{"compound": "CaAl₃Zn", "space_group": "I4mm", "system": "keeping the CaMg₃Zn lattice", "method": "DFT (PBEsol)", "resistivity times mean free path, ρλ (along c) [10⁻¹⁶ Ω m²]": 30.20}
{"compound": "V₂CuSi", "space_group": "P4/mmm", "system": "keeping the V₂CuAl lattice", "method": "DFT (r2SCAN)", "resistivity times mean free path, ρλ (along c) [10⁻¹⁶ Ω m²]": 15.68}
{"compound": "MgScCu2Ga2", "space_group": "P-3m1", "method": "DFT (r2SCAN)", "resistivity times mean free path, ρλ (along c) [10⁻¹⁶ Ω m²]": 8.360}
{"compound": "MoInZn₂", "space_group": "P4/mmm", "method": "DFT (r2SCAN)", "resistivity times mean free path, ρλ (along c) [10⁻¹⁶ Ω m²]": 12.07}